{"compound": "trigonal ordered Sn0.5Si0.5C", "space_group": "P3m1", "method": "HSE06@PBE", "calculated maximum gap around the Fermi energy [eV]": 1.837, "calculated gap between the highest occupied and lowest unoccupied levels [eV]": 1.837}